Computed values

Crystal  System  Functional  Remark  Initial-state O 1s binding-energy shift (relative to its element's mean in the defect-free film) [eV]  Initial-state O 1s binding-energy shift (relative to the same atom without the defect) [eV]
InGaZnO4 (amorphous, low density, 4.75 g/cm³)  O atom (bonded to 1 In, 1 Ga and 2 Zn; 3.51 Å from the defect) at interstitial H (charge -1; as a hydroxyl; nearest metals Zn at 2.4 Å, Zn at 2.4 Å, Zn at 2.5 Å, Zn at 2.5 Å and Ga at 2.6 Å)  r2SCAN  not checked against measurements; a learned potential made the glass; it may ionize in a larger cell; metals trap two of the electrons, and in HSE06 such forms are almost never as stable as charge +1; without the cell's charged background, about 0.2 eV higher per unit of positive charge; with the core hole its sign may differ  0.36  -0.45